r²SCAN+rVV10 gives a free-standing (101) slab of tetragonal (P42/nmc) HfO$_2$ with 6 cation layers (indices referred to a 3.6 × 3.6 × 5.2 Å cell, clean surfaces, 2 In substituting for Hf and 1 O vacancy per 45 Å² surface cell, dopants in the top cation layer) (remark: not checked against measurements; includes the doped film's leaving its phase) a solution energy (taking up bixbyite In2O3 and giving off monoclinic HfO2) of -0.554 eV per In and a doping-induced shift of the dopant-side vacuum level relative to the far-side vacuum level of 2.04 eV.